Computed values

1. Al3SbAs2 [P3m1, No. 156]: PBE (remark: doubtful) volume per atom 25.7 Å3/atom
2. VOBr, sheet: BLYP density of states N(E) averaged over approximately EF ± 0.2 eV 0.831 states/eV per atom, spin polarization near EF 100 %, maximum spin magnetic moment on a single atom 1.872 Bohr magnetons